SiC (F-43m) (in shear on (001) along [110], other stresses relaxed) was studied in DFT (PBEsol), where its Cauchy shear stress at 21% shear strain equals 42.9 GPa, its Cauchy shear stress at 24.5% shear strain equals 46.7 GPa, its Cauchy shear stress at 28% shear strain equals 49.3 GPa, its Cauchy shear stress at 29.8% shear strain equals 49.4 GPa, its Cauchy shear stress at 30.6% shear strain equals 48.9 GPa and its Cauchy shear stress at 31.5% shear strain equals 47.3 GPa.